Simulation summary

Within PBE+D3(BJ), monoclinic In₂GaSe₃ in #12 ((001) in-plane biaxial strain of -4.5%, no out-of-plane cell relaxation) is found to have a mean distance to the closest neighbouring atom of 2.533 Å, a smallest first-neighbour distance of indium of 2.575 Å and a longest In bond length in the first coordination shell of 2.696 Å.
Within DFT (PBEsol), tetragonal K₃ZnH₅ in #140 ((001) in-plane biaxial strain of +1.5%, no out-of-plane cell relaxation) is found to have a mean distance to the closest neighbouring atom of 2.128 Å, a smallest first-neighbour distance of hydrogen of 1.646 Å and a longest H bond length in the first coordination shell of 2.748 Å.
Within r2SCAN meta-GGA, LuBiAl2O6 in P4/mmm (on the lattice of LaBiAl2O6) is found to have a mean distance to the closest neighbouring atom of 2.038 Å and a mean distance between the lutetium site and the 12 closest atoms of 2.646 Å.
monoclinic SnGeSi₅C₅ in #8 ((001) in-plane biaxial strain of +2%, no out-of-plane cell relaxation) was studied in r2SCAN meta-GGA, where its mean distance to the closest neighbouring atom equals 1.874 Å, its smallest first-neighbour distance of silicon equals 1.762 Å and its longest Si bond length in the first coordination shell equals 1.949 Å.
Within rVV10, orthorhombic GaB₃N₂Sb₂ in #25 (keeping the GaB₃N₂As₂ lattice) is found to have a mean distance to the closest neighbouring atom of 1.628 Å and an average distance from the Sb site to its first coordination shell of 2.054 Å.
trigonal ScIn₃Al₂N₆ in #156 (uniaxial strain ∥ [0001]: +4.5%, transverse dimensions constant) was studied in DFT (PBEsol), where its mean distance to the closest neighbouring atom equals 2.038 Å, its smallest first-neighbour distance of indium equals 2.133 Å and its longest In bond length in the first coordination shell equals 2.256 Å.
MgGa2Se4 in I-42m (on the lattice of MnGa2Se4) was studied in DFT (PBE), where its mean distance to the closest neighbouring atom equals 2.475 Å and its mean distance between the magnesium site and the 4 closest atoms equals 2.579 Å.
orthorhombic KLaHf₂O₆ in #25 (keeping the KLaTi₂O₆ lattice) was studied in DFT-LDA, where its mean distance to the closest neighbouring atom equals 2.060 Å and its mean distance between the hafnium site and the 6 closest atoms equals 1.950 Å.
A nanosheet of Hf₃VSe₈ (-1.6% in-plane biaxial strain) was studied in DFT (PBEsol) (remark: doubtful), where its mean distance to the closest neighbouring atom equals 2.562 Å, its distance between the outermost atomic planes equals 3.312 Å, its smallest first-neighbour distance of vanadium equals 2.515 Å and its longest V bond length in the first coordination shell equals 2.515 Å.
Within PBE+D3(BJ), orthorhombic SbVTe₄ in #31 ((001) in-plane biaxial strain of -3%, no out-of-plane cell relaxation) is found to have a mean distance to the closest neighbouring atom of 2.751 Å, a smallest first-neighbour distance of tellurium of 2.684 Å and a longest Te bond length in the first coordination shell of 3.268 Å.
NaCl-type scandium antimonide (uniaxial strain ∥ [001]: +2%, transverse dimensions constant) was studied in DFT-LDA, where its mean distance to the closest neighbouring atom equals 2.877 Å, its smallest first-neighbour distance of antimony equals 2.877 Å and its longest Sb bond length in the first coordination shell equals 2.934 Å.
Within DFT (PBE), CuGaCr4S8 in F-43m (+2% uniaxial strain along [111], other dimensions held) is found to have a mean distance to the closest neighbouring atom of 2.351 Å, a smallest first-neighbour distance of chromium of 2.380 Å and a longest Cr bond length in the first coordination shell of 2.460 Å.
Within DFT (PBEsol), monoclinic MnZnS₂ in #8 ((001) in-plane biaxial strain of +1.5%, no out-of-plane cell relaxation) is found to have a mean distance to the closest neighbouring atom of 2.332 Å, a smallest first-neighbour distance of manganese of 2.322 Å and a longest Mn bond length in the first coordination shell of 2.389 Å.
Within DFT (PBE), orthorhombic Fe₃Ni₃Si₂ in #47 ((100) in-plane biaxial strain of +2%, no out-of-plane cell relaxation) is found to have a mean distance to the closest neighbouring atom of 2.492 Å, a smallest first-neighbour distance of iron of 2.483 Å and a longest Fe bond length in the first coordination shell of 2.615 Å.
Within DFT (PBEsol), cubic BaPb₃ in #221 (keeping the CaPb₃ lattice) is found to have a mean distance to the closest neighbouring atom of 3.439 Å and a mean distance between the barium site and the 12 closest atoms of 3.439 Å.
orthorhombic WZr₃Te₈ in #44 (keeping the WMo₃Te₈ lattice) was studied in rev-vdW-DF2, where its mean distance to the closest neighbouring atom equals 2.818 Å and its mean distance between the zirconium site and the 6 closest atoms equals 2.865 Å.